DFT results

When interstitial O in amorphous In-Ga-Zn oxide (In:Ga:Zn = 3:1:2) (charge -1, with O bonded to Ga at 1.80 Å, Zn at 1.97 Å, In at 2.14 Å) is calculated with DFT-r2SCAN (remark: a learned potential made the glass), the q<sub>Bader</sub> of that O is -1.28 e.
We ran DFT-r2SCAN on interstitial oxygen in amorphous indium gallium oxide (In:Ga = 3:1) (charge -1, with O bonded to In at 2.13 Å, In at 2.14 Å, In at 2.18 Å, In at 2.34 Å) (remark: a learned potential made the glass) and found that its q<sub>Bader</sub> of that O is -1.21 e.